According to r²SCAN+rVV10, the (0001) surface of As2Te2Se (R-3m) has an ionisation energy of 4.98 eV.
According to hybrid DFT (HSE06), AgBi$_{11}$In$_{20}$Se$_{48}$ (No. 1) has a theoretical direct band gap of 1.84 eV.
At the DD-RSH-CAM with spin-orbit coupling level, CuPt-ordered GaAs$_{0.5}$P$_{0.5}$ (No. 160) shows a theoretical bandgap difference (lowest direct − fundamental, DD-RSH-CAM) of 0.00 eV.
According to revTPSS, the point defect Fe$_\text{i}$ in Mo$_8$Ga$_{41}$ (No. 148) has a binding energy of a single interstitial Fe atom of 0.28 eV, an excess volume of the cell with one added Fe atom over the pristine cell of 5.5 Å^3 and a change in total magnetization of the cell upon insertion of one Fe atom of 0.00 μ_B.
At the HSEsol level, ordered Rb$_{0.125}$K$_{1.875}$BiCl$_5$ (No. 1) shows a net magnetization of 0.00 μB per atom.
At the DFT (r2SCAN) level, GdRh2Zn (P4/mmm) (remark: the magnetic order is undecided) shows a net magnetization of 0.00 μB per atom.
At the DFT (r2SCAN) level, the neutral point defect V$_\text{Fe}$ in Fe$_2$Ni$_3$ (No. 139) (Fe-rich) shows an E$_f$ of 1.97 eV.
According to RPBE, the (0001) Ba$_8$Ta$_7$O$_{24}$ surface (No. 156) has a ΔE_C (RPBE) of 6.41 eV.
According to DFT (r2SCAN), the (001) VCu$_2$ surface (No. 67) has a specific surface energy of 1.58 J m⁻².
At the DFT (r2SCAN) level, MgB$_2$O$_4$ (magnesium metaborate) (No. 60) shows a Wulff-averaged surface energy of 0.62 J m⁻², a Wulff shape flatness of 1.512, an elongation of the Wulff shape of 1.28, an equilibrium morphology sphericity of 0.76 and a formation energy of a 5 nm nanoparticle of -2.632 eV per atom.
According to DFT (r2SCAN), the (110) ordered Ta$_{0.625}$Nb$_{0.375}$ surface (No. 123) has a specific surface energy of 2.42 J m⁻².
According to DFT (r2SCAN), the point defect Cl$_\text{i}$ in TaW$_7$ (No. 229) has an excess volume of the cell with one added Cl atom over the pristine cell of 21.0 Å^3 and a change in total magnetization of the cell upon insertion of one Cl atom of 0.00 μ_B.
According to DFT (r2SCAN), the (011) surface of La6Ir3Pd (Amm2) has a specific surface energy of 0.78 J m⁻².
According to DFT (r2SCAN), the (211) La$_2$BeGa$_2$O$_7$ surface (No. 113) has a specific surface energy of 1.16 J m⁻².
At the r²SCAN+rVV10 level, Mg2SeS (R-3m) shows a volume per atom of 18.9 Å3/atom.
At the DFT (r2SCAN) level, IrZn16Sn15As24N8 (P1) (remark: the magnetic order is undecided) shows a largest atomic magnetic moment of 0.14 μ_B, a magnetic polarization J of 0.01 T and a magnitude of the spin polarisation of the Fermi-level density of states of 15 %.
At the r²SCAN+rVV10 level, the (101) t-zirconia surface shows an ionisation energy of 7.27 eV.
At the r²SCAN+rVV10 level, the (0001) Bi$_4$SnTe$_7$ surface (No. 164) shows a specific surface energy of 0.16 J m⁻².
At the r²SCAN+rVV10 level, the (101) BaCuSeF surface (No. 129) shows a specific surface energy of 0.63 J m⁻².
According to DFT (r2SCAN), MnFe2Ge3 (Cmmm) has a theoretical density of 7.24 g cm⁻³, a signed distance to the hull of all other phases (positive above) of 52 meV per atom, a cohesive energy (E$_{coh}$) of 4.07 eV per atom and a total density of states (TDOS) at E$_F$ of 0.43 per eV per atom.
According to r²SCAN+rVV10, Cd$_7$ZnNHTe$_8$ (No. 1) has an enthalpy of formation of -0.38 eV per atom.
At the DFT (r2SCAN) level, the (001) HfMoN surface (No. 129) shows a r²SCAN adsorption energy of O of 0.46 eV, a r²SCAN adsorption energy of N of 1.35 eV and a difference in adsorption energies (N minus O) at the r²SCAN level of 0.89 eV.
At the DFT (r2SCAN) level, the (010) GeNb$_3$Te$_6$ surface (No. 62) (remark: on (010), O next to Te, H to Nb and Te) shows a dissociation barrier of adsorbed H$_2$O (r2SCAN) of 2.50 eV, an E$_a$(H$_2$O(g) dissociative adsorption, r2SCAN) of 2.40 eV, a r2SCAN final-state (FS) energy of H$_2$O split into neighbouring adsorbates of 1.90 eV and an E$_{TS}$ for H$_2$O dissociation in r2SCAN of 2.398 eV.
At the the study of a defect in HSE06 (with r²SCAN+rVV10's lattice and size correction) level, the point defect Nb$_\text{Te}$ in XeTe$_2$O$_2$F$_{10}$ (No. 14) shows a HSE06 acceptor ionisation energy of the defect, measured from the top of the valence band of 2.06 eV and a deepest defect level from the nearest band edge (HSE06) of 2.06 eV.
At the a hydrogen-like model (on r²SCAN's band mass) level, the point defect N$_\text{O}$ in Bi$_4$O$_4$Se$_3$ (No. 38) (remark: a hydrogen-like estimate) shows an acceptor level above the VBM of 0.00 eV and a depth of the defect's deepest level from the nearer band edge of 0.00 eV.
According to r²SCAN+rVV10, without spin-orbit coupling, averaged at 300 K, over all directions, tetragonal barium peroxide (No. 139) has an avg. m$_h$* of 2.86 mₑ.
According to DFT (r2SCAN), LaMn$_2$Ge$_2$ (No. 139) has an enthalpy of formation of -0.65 eV per atom.
According to DFT (r2SCAN), the (10$\bar{1}$4) CaSn(BO$_3$)$_2$ surface (No. 148) has a specific surface energy of 0.95 J m⁻².
At the r²SCANh level, TiGeO$_4$ (No. 65) shows a theoretical direct band gap of 2.64 eV, a theoretical density of 5.22 g cm⁻³ and a signed distance to the hull of all other phases (positive above) of 18 meV per atom.
According to DFT (r2SCAN), the (111) surface of BaCuO$_2$ (barium cuprate) (No. 63) has a specific surface energy of 0.75 J m⁻².
At the DFT (r2SCAN) level, Ho$_2$IrGe (No. 38) shows a volume per atom of 21.7 Å3/atom.
At the HSE06, as a correction to r²SCAN level, the (0001) surface of Sn(SeO4)2 (P-3) (against: water) shows an ionization energy I from DFT-HSE06 of 10.51 eV and a HSE06 electron affinity of 6.53 eV.